Simulation summary

Formula  Symmetry  Theory  Bulk modulus B_0 [GPa]
Cs2NaGdP2  Ibam, #72  r2SCAN+rVV10  25